formula  symmetry  system  method  remark  result
Al(CH3)3(a) → Al(CH3)2(a) + CH3(a) on bromine-precovered molybdenum (321) at 6.3 Br nm⁻²  -  1.11 nm² cell  harmonic transition-state theory on RPBE//rev-vdW-DF2  an adsorbed state may be short-lived; may be too fast, as any rise to the separated fragments isn't counted; the reactant is unbound in this method, so this means little  log10 of the forward rate constant in s⁻¹ (200 °C) 12.6; log10 of the forward rate constant in s⁻¹ (300 °C) 12.7; log10 of the forward rate constant in s⁻¹ (400 °C) 12.8
gas-phase formation of TiH2I2 and SiH3I from TiHI3 and SiH4 via ligand exchange  -  -  PW6B95-D3(BJ)//ωB97X-D3(BJ)  not checked against measurements  reaction enthalpy at 298 K 119.5 kJ/mol
Al3Ti  I4/mmm, tetragonal  freestanding 2.97 nm thick membrane with (112) surface orientation, made, D022 structure, 13 atomic layers  r2SCAN  magnetic here, unlike the bulk, perhaps spuriously  relaxed interlayer spacing (layers 1 and 2 from the top) 2.281 Å; relaxed interlayer spacing (layers 2 and 3 from the top) 2.294 Å; relaxed interlayer spacing (layers 3 and 4 from the top) 2.284 Å
substitutional C on the Si site near the SiO2/4H-SiC(1-100) interface  -  1.3 Å into the 4H-SiC from interface 2, at a site bonded to 3 C + 1 O  HSE06  one site in one model; one charge is only metastable; this method missed its lab check; includes rebonding  vertical level above valence band of 4H-SiC (charge -1 to 0) 2.48 eV; relaxation energy after the vertical transition (charge -1 to 0) 1.57 eV; mass-weighted displacement ΔQ between the charge states (0/-1) 3.2 amu^½ Å
gas-phase abstraction Ru(cod)(CO)3 + H → Ru(cyclo[CH2CH2CHCHCH2CHCHCH])(CO)3 + H2  -  cod: 1,5-cyclooctadiene  transition-state theory with Eckart tunneling on ωB97M-V//ωB97X-D3(BJ)  not checked against measurements  log10 of the rate constant in cm³ molecule⁻¹ s⁻¹ (100 °C, high-pressure limit) -12.9; log10 of the rate constant in cm³ molecule⁻¹ s⁻¹ (200 °C, high-pressure limit) -12.4; log10 of the rate constant in cm³ molecule⁻¹ s⁻¹ (300 °C, high-pressure limit) -12.1; log10 of the rate constant in cm³ molecule⁻¹ s⁻¹ (400 °C, high-pressure limit) -11.9
the aqueous cleavage of the Si-Si bond of SiH2-SiH2 in the ring SiH2(SiH2)4 (a cluster model of amorphous silicon) by water  -  3 further explicit waters, in pure water, direct path with no adduct  B3LYP-D4/C-PCM  this method missed its lab check  Gibbs energy rise at 25 °C (between the two points that set ωB97M-V's barrier) 133.4 kJ/mol
gas-phase oxidative-addition pathway from PtCl2(CO) + H2S to PtH(SH)Cl2(CO)  -  -  PBE0-D3(BJ)//ωB97X-D3(BJ)  the same calculation in ωB97M-V missed its lab check on transition metals' reaction enthalpies; a species has a lower, rearranged form  reaction enthalpy at 298 K -27.5 kJ/mol
β-Si3N4(0001) surface with 6.0 NH2 groups and 6.0 NH groups per nm²  -  etch step (*N)2(*NH)Si(OH) + H2O(g) + NH3(g) → (*N)2Si(OH)2···*NH2 + NH3(g) (H2O adding across the Si-N back bond (to *NH), with NH3 as the proton's relay), 1.50 nm² cell  r2SCAN+rVV10  not checked against measurements  co-adsorption energy of both molecules before reaction (negative if bound) -0.96 eV; reaction energy (from the separated reactants to the separated products) 1.16 eV; reaction energy (from the separated reactants to the separated products, at the best site found) 0.96 eV; reaction energy (from the separated reactants to the adsorbed products, before desorption) 0.70 eV
the reaction MoBr4* → MoBr3* + Br* on Si-terminated Mo3Si(110) precovered with 14.8 H per nm²  -  1.35 nm² cell  harmonic transition-state theory on optB88-vdW//rev-vdW-DF2  the same calculation in rev-vdW-DF2 missed its lab check on clean surfaces' barriers; the layer rearranges into a higher form than its reference, and a lower one may exist; an adsorbed state may be short-lived; may be too fast, as any rise to the separated fragments isn't counted  log10 of the forward rate constant in s⁻¹ (200 °C) 9.0; log10 of the forward rate constant in s⁻¹ (300 °C) 9.7; log10 of the forward rate constant in s⁻¹ (400 °C) 10.1
4H-SiC  -  sulfur dopant on a carbon site neighboring a carbon vacancy, on the hexagonal site of C and the quasi-cubic site of C, net spin 1 μB at charge +3 and 0 μB at charge +2  r2SCAN  the pair isn't bound at some charges; this method missed its lab check  transition level above valence band (+3/+2) 0.26 eV; transition level below conduction band (+3/+2) 2.35 eV
a-GaZnO (Ga:Zn = 1:2)  -  O atom (bonded to 1 Ga and 2 Zn; 3.88 Å from the defect) at interstitial H (charge -1; as a hydroxyl; nearest metals Zn at 2.4 Å, Zn at 2.4 Å, Ga at 2.5 Å, Zn at 2.9 Å and Zn at 3.1 Å)  r2SCAN  such values missed their lab check; a learned potential made the glass; metals trap two of the electrons, and in HSE06 such forms are almost never as stable as charge +1; includes a lasting rearrangement of the glass  quadrupole coupling C_Q of ¹⁷O 4.11 MHz; field-gradient asymmetry η 0.81
antiferrodistortive SrTiO3  -  manganese dopant on a titanium site, charge -1, spin 2, about C1 symmetry, nucleus: Ti with 6 O at 1.83 to 2.04 Å, 3.91 Å from the atom with the most spin  DD-PBE0 on HSE06 geometries  some of the distortion may be the host's own  net spin on the atom (in its Voronoi cell) 0.024 electrons
a 5-atom Sn cluster on monolayer MoSe2  -  unreacted with the surface  PBEsol  the same calculation in r2SCAN+rVV10 missed its lab check  energy of the heaped or upright form less the flat-lying form -0.83 eV
hexagonal BN  -  boron antisite on the nitrogen site neighboring a carbon dopant on a nitrogen site, at the measured lattice, charge 0, spin 1/2, about C1 symmetry, nucleus: B with 2 N at 1.43 to 1.45 Å and 1 C at 1.54 Å, 2.56 Å from the atom with the most spin  PBEsol on HSE06 geometries  -  isotropic ¹¹B hyperfine coupling a 12.7 MHz; axial ¹¹B hyperfine coupling b (A∥ = a + 2b) 2.18 MHz; quadrupole coupling eQVzz/h of ¹¹B 3.68 MHz; net spin on the atom (in its Voronoi cell) 0.029 electrons
amorphous In-Ga-Zn-O (In:Ga:Zn = 5:1:6)  -  O atom (bonded to 3 In and 1 Zn; 2.92 Å from the defect) at an O vacancy holding one H (charge +1; as H on metal; the missing O was bonded to 3 In and 1 Zn; nearest metals Zn at 2.0 Å, In at 2.3 Å, In at 2.4 Å, In at 2.8 Å and In at 2.8 Å)  HSE06 on r2SCAN geometries  such values missed their lab check; a learned potential made the glass  quadrupole coupling C_Q of ¹⁷O -2.51 MHz
Sb on the Si site at the tetragonal MoSi2(110)/TiN(001) coincidence interface  -  most stable site, one solute atom per 1.06 nm², matched at 6:12 surface cells, rotated by 1.7°, TiN strained by 2.7% and -3.8%  r2SCAN  an idealized interface, with no sites tried inside the TiN  shortest Sb-Mo distance from the solute 2.68 Å; shortest Sb-Si distance from the solute 2.70 Å; shortest Sb-Ti distance from the solute 2.72 Å; shortest Sb-N distance from the solute 2.82 Å; Bader charge of the Sb solute -0.19 e; Voronoi volume of the Sb solute 15.7 Å³